Within PBEsol, Bi₂FeAlO₆ in R3, #146 (+0.75% uniaxial strain parallel to [0001]) (remark: not the ground state) is found to have a net magnetization of 0.50 μ_B/atom.
Mn₃NiP in P4/mmm, #123 was studied in r2SCAN (remark: not the ground state), where its net magnetization equals 2.24 μ_B/atom.